Calculated properties

gaseous Fe(C10H14O2)(CO)3 (C10H14O2 has SMILES CC(=O)OC1=CCC(C)(C)C=C1) (from the crystal with space group P21/c, 4 formula units per primitive cell) was studied in rev-vdW-DF2, where its total dipole moment μ_tot equals 2.76 D and its average Fe–C bond length equals 1.948 Å.